Calculated properties

Compound & System & Method & Remark & Minimum segregation energy over all sites, relative to the most stable bulk Cu site (negative if bound) [eV] \\
\hline
Ni at the Σ13 (431)[-111] symmetric tilt grain boundary in fcc Cu & 1.02 solute atoms per nm² & RPBE & the same calculation in r2SCAN missed its lab check; the solute's site lies off the boundary plane & 0.02 \\